{"compound": "the reaction Ir(Cp)* → Ir* + (Cp)* on Si-terminated IrSi(011) (axes b < a < c)", "method": "r²SCAN+rVV10//rev-vdW-DF2", "remark": "this method puts whole depositions too far uphill", "reaction energy (each species adsorbed separately) [eV]": 1.62}
{"compound": "ferroelectric LiO₃Ta", "system": "interstitial C atom", "method": "r²SCAN with HSE06 band edges", "remark": "a lower state may be missing; the host's gap is unsure", "transition level above valence band (+4/+2) [eV]": 3.55, "transition level below conduction band (+4/+2) [eV]": 1.88, "transition level above valence band (+2/0) [eV]": 3.83, "transition level below conduction band (+2/0) [eV]": 1.61, "transition level above valence band (0/-1) [eV]": 4.11, "transition level below conduction band (0/-1) [eV]": 1.33}
{"compound": "ZrO₂ (polar orthorhombic, Pca2_1) co-doped with La on 6.25% and Ce on 3.12% of cation sites, with charge-compensating vacancies on 1.56% of the O sublattice", "system": "stress-free, Zr₂₉La₂CeO₆₃ SQS supercell, one configuration", "method": "r²SCAN+rVV10", "remark": "not checked against measurements", "Hill bulk modulus [GPa]": 198, "Hill shear modulus [GPa]": 94}
{"compound": "pristine GaN(101̄0)", "system": "etch step *NH + HBr(g) → Br (on 1 Ga) + *NH-H (HBr splitting its H-Br bond; once the site has reacted with 1 HBr), in-plane cell area of 0.99 nm²", "method": "r²SCAN+rVV10", "change in the cell's outward dipole (with the products adsorbed, from the surface before the step) [e Å]": -0.15}
{"compound": "single gas-phase pair of neutral Cr and Kr atoms", "system": "state: lowest found, energy reference: free atoms", "method": "scalar-relativistic r²SCAN", "remark": "not checked against measurements", "interaction energy (0.25 Å apart) [eV]": 9075.2, "interaction energy (0.3 Å apart) [eV]": 5962.9, "interaction energy (0.35 Å apart) [eV]": 4093.7, "interaction energy (0.4 Å apart) [eV]": 2788.6, "interaction energy (0.45 Å apart) [eV]": 1965.3, "interaction energy (0.5 Å apart) [eV]": 1433.8}
{"compound": "single gas-phase pair of neutral Y and Cd atoms", "system": "state: lowest found, energy reference: free atoms", "method": "scalar-relativistic ωB97M-V", "remark": "not checked against measurements", "interaction energy (1.3 Å apart) [eV]": 63.00, "interaction energy (1.4 Å apart) [eV]": 43.38, "interaction energy (1.5 Å apart) [eV]": 30.22, "interaction energy (1.6 Å apart) [eV]": 21.23, "interaction energy (1.8 Å apart) [eV]": 10.77, "interaction energy (2 Å apart) [eV]": 5.581}
{"compound": "freestanding ZrO₂ membrane with (100) faces and 6 cation layers, derived from the antipolar orthorhombic Pbca polymorph", "system": "indexed in a 10.1 × 5.3 × 5.1 Å basis, double-sided H₂O adsorption, 4 per side per 27 Å² cell", "method": "one-shot HSE06 on r²SCAN+rVV10 orbitals and geometries", "remark": "this method missed its lab check; some molecules are loosely bound and turn easily; sensitive to the arrangement of H; the k-mesh can miss a band edge", "ionisation energy (from the bulk band edge, mean of both faces) [eV]": 8.70}
{"compound": "W", "space_group": "Im-3m", "system": "free-standing 0.9 nm thick (110) film, 4 atomic layers", "method": "PBEsol on rescaled r²SCAN geometries", "density of states at the Fermi level [states/(eV atom)]": 0.673}
{"compound": "extra In atom in porous organosilicate dielectric (SiCOH) with 2 CH3 : 3 Si", "system": "charge state +2, averaged over the lowest-energy site in each cell", "method": "r2SCAN meta-GGA", "remark": "this method missed its lab check; the glass is a bond-switching model", "distance from In to its nearest atom [Å]": 2.28}
{"compound": "alpha-quartz SiO2", "space_group": "P3221", "system": "Se on O's site, charge -1, spin 1/2, about C1 symmetry, nucleus: O with 2 Si at 1.58 to 1.67 Å, 1.67 Å from the atom with the most spin", "method": "HSE06 hybrid DFT", "remark": "this charge is never the stable one", "isotropic ¹⁷O hyperfine coupling a [MHz]": -22.5, "axial ¹⁷O hyperfine coupling b (A∥ = a + 2b) [MHz]": -1.59, "quadrupole coupling eQVzz/h of ¹⁷O [MHz]": -5.47, "field-gradient asymmetry η": 0.31, "net spin on the atom (in its Voronoi cell) [electrons]": 0.013, "net s spin on the atom (in its PAW sphere) [electrons]": 0.002}
{"compound": "[Zn(C₂H₄NO₂)(OH)(H₂O)₃] in water", "system": "octahedral, singlet, ligand bound by 1 amine N and 1 carboxyl O; ligand, in any protonation state: glycinate", "method": "B3LYP-D4/C-PCM with no outer waters", "highest harmonic wavenumber [cm-1]": 3838}
{"compound": "Ru(chd)(CO)3 adsorbed on Ru(0001) precovered with 5.0 O per nm²", "system": "1.59 nm² cell, chd: 1,3-cyclohexadiene", "method": "rev-vdW-DF2", "shortest bond from adsorbate Ru to surface Ru [Å]": 2.75, "shortest bond from adsorbate C to surface Ru [Å]": 2.15, "shortest bond from adsorbate O to surface Ru [Å]": 2.14, "longest Ru-C bond length within the adsorbate [Å]": 2.26, "longest C-C bond length within the adsorbate [Å]": 1.54, "C-O bond length within the adsorbate [Å]": 1.25}
{"compound": "gas-phase reaction ZrEt4 + H2S → ZrEt3(SH) + C2H6", "method": "ωB97M(2)//PBE0-D3(BJ)", "remark": "not checked against measurements", "reaction enthalpy at 298 K [kJ/mol]": -161.3}
{"compound": "hydroxylated α-Al2O3(1-102), with 4.1 terminal OH and 4.1 bridging OH per nm²", "system": "etch step *Al + *OH + HBr(g) → *Al-Br + H2O(g) (HBr turning OH into H2O), 1.22 nm² cell", "method": "r²SCAN+rVV10", "remark": "not checked against measurements; a better way to the gas may need less; no saddle was found", "overall barrier (largest rise from any state to a later one, desorption included) [eV]": 1.60}
{"compound": "a-Ta₂O₅ with a surface OH coverage of 4.7 per nm²", "system": "reaction [C4H9O3P]H* + MoCl5 → [C4H9O3P]MoCl4* + HCl at a full inhibitor layer of butylphosphonic acid (bound by BuPO3H2 + OH* → PC4H10O3* + H2O; 4.7 per nm²), supercell area of 1.27 nm²", "method": "rev-vdW-DF2//r²SCAN+rVV10", "remark": "not checked against measurements; an unconfirmed saddle; one patch of a glass that a learned potential made; the slab has a lower form", "transition-state energy (relative to the separated reactants) [eV]": 1.86, "activation barrier (from the adsorbed state) [eV]": 2.40}
{"compound": "a single Mo adatom at a close-packed step, with Co in every second site of its edge, of Mo(110)", "method": "RPBE", "remark": "the same calculation in r2SCAN+rVV10 missed its lab check on barriers; the added element's arrangement is assumed", "hopping barrier on the upper terrace [eV]": 0.653, "hopping barrier along the step's foot [eV]": 0.656, "barrier for descending the step by exchange, from its upper edge [eV]": 0.317, "Ehrlich-Schwoebel barrier by exchange (descent saddle less terrace saddle) [eV]": 0.183}